When HfCo2Cu (space group #123) is calculated with r²SCAN+SOC, the magnetic moment is 0.22 μB per atom.

We ran PBEsol on Ag4Sn2S2Te3Se (space group P1) and found that its bulk modulus is 49 GPa.